First-principles data

Formula; Space group; Functional; Excess enthalpy over a mechanical mixture of Imm2 MgHg2S3 and Imm2 MgHg2Se3 [meV/atom]
Mg2Hg4Se3S3; P1; SOGGA; -4.285